Simulation summary

Calculations on AgPtMo2 (Pmm2) with PET-OMAD-S (machine-learned potential) (remark: without LO-TO splitting) yield a highest-frequency Γ mode without LO–TO splitting of 238 cm^-1.